First-principles data

compound, case, functional, remark, shortest S(adsorbate)-Al(surface) bond length [Å], "length of the shortest S-H···O H-bond, measured from the adsorbate H atom to the acceptor [Å]", largest change in sulfur-hydrogen bond length on adsorption [Å]
H2S on the bare surface of amorphous Al2O3, "molecular adsorbate, areal density 0.90 nm⁻²", r²SCAN+rVV10, "one small patch, and a learned potential made the glass; at best metastable, as a reacted form is lower in r2SCAN+rVV10", 2.48, 2.24, 0.017